Simulation summary

Compound & Symmetry & Functional & Result \\
\hline
intermetallic Mg4Pt15Sn & P4/mmm & DFT-r2SCAN & states at Fermi level with spin-orbit coupling 0.87 per eV per atom \\
Y8AgGe3Te4 & R-3m & r2SCAN+rVV10 & states at Fermi level with spin-orbit coupling 0.44 per eV per atom \\
intermetallic HfBi & Cmcm & DFT-r2SCAN & states at Fermi level with spin-orbit coupling 0.51 per eV per atom \\
silver antimonide AgSb2 & P-3m1 & r2SCAN+rVV10 & states at Fermi level with spin-orbit coupling 0.40 per eV per atom \\
intermetallic NbFeSn & F-43m & DFT-r2SCAN & states at Fermi level with spin-orbit coupling 0.35 per eV per atom \\
intermetallic InSn3Bi & P21/m & r2SCAN+rVV10 & states at Fermi level with spin-orbit coupling 0.47 per eV per atom \\
radium niobium sulfide Ra3Nb2S7 & I4/mmm & r2SCAN+rVV10 & states at Fermi level with spin-orbit coupling 0.23 per eV per atom \\
copper tungsten telluride Cu3WTe4 & P-43m & r2SCAN+rVV10 & states at Fermi level with spin-orbit coupling 0.64 per eV per atom \\
intermetallic Th4Pd10In21 & C2/m & DFT-r2SCAN & states at Fermi level with spin-orbit coupling 0.29 per eV per atom \\
strontium copper hafnium selenide Sr2CuHfSe5 & Cmc21 & r2SCAN+rVV10 & states at Fermi level with spin-orbit coupling 0.36 per eV per atom \\
ordered Ta0.5Nb0.5W & F-43m & DFT-r2SCAN & states at Fermi level with spin-orbit coupling 0.76 per eV per atom; cohesive energy with spin-orbit coupling 7.32 eV/atom \\
intermetallic MgHf2Ga9 & P4/mmm & DFT-r2SCAN & states at Fermi level with spin-orbit coupling 0.39 per eV per atom \\